First-principles data

VTiTaO6 (P42nm) was studied in r²SCAN+D3(BJ), where its largest spin moment on one atom equals 1.572 μB.
Within mBEEF, copper(II) hexafluorozirconate (100) (No. 12) (8.6 Å slab) is found to have a largest spin moment on one atom of 0.813 μB.
Within PBEsol, Ca5MnP4 (010) (No. 8) (8.1 Å slab) (remark: not the ground state) is found to have a largest spin moment on one atom of 3.535 μB.
Within r²SCAN+rVV10, BaLa2FeS5 (No. 140) is found to have a largest spin moment on one atom of 3.317 μB.
SrVP2O8 (No. 12) was studied in r2SCAN, where its largest spin moment on one atom equals 0.861 μB.
A Bi_Se center in SrLaAsSe (No. 160) (1 out of 7) was studied in HLE17, where its largest spin moment on one atom equals 0.269 μB.
Within PBEsol, TiMnGaC (10-10) (No. 186) (12.8 Å slab) (remark: doubtful) is found to have a largest spin moment on one atom of 2.372 μB.
Within r2SCAN, BaSr2CrF8 (110) (No. 2) (3.5 Å slab) is found to have a largest spin moment on one atom of 3.239 μB.
BaOsCoO6 (11-20) (No. 149) (10.2 Å slab) was studied in r2SCAN, where its largest spin moment on one atom equals 2.562 μB.
VGaO3 (No. 194) was studied in optB88-vdW+U, where its largest spin moment on one atom equals 1.903 μB.
FeCuO3 (0001) (No. 148) (13.6 Å slab) was studied in r²SCAN+rVV10 (remark: not the ground state), where its largest spin moment on one atom equals 1.982 μB.
A v_N^{0} center (site 5 of 5) in GaAl5N5P (No. 8) (simulation box of 36 atoms) was studied in r2SCAN, where its largest spin moment on one atom equals 0.109 μB.